monoclinic HfO2 (P21/c), Y on Hf's site next to interstitial Cu, charge 0 | r²SCAN | Bader charge of one Hf atom 3.0 Å from the defect center: 2.58 e | Bader charge of one O atom 3.1 Å from the defect center: -1.37 e | Bader charge of one O atom 3.2 Å from the defect center: -1.29 e | net Bader charge of one oxygen atom located 3.3 Å from the center of the defect, for the lower-valued of 2 kinds of site there: -1.36 e | Bader charge of one O atom 3.3 Å from the defect center (higher value of the 2 types at that distance): -1.30 e | mean Bader charge on 2 O atoms at 3.7 Å from the defect centre: -1.37 e